Computed values

Calculations on the (100) surface plane of Be5CO5 (space group Pmn21, no. 31) with r2SCAN yield an electron work function of 5.72 eV.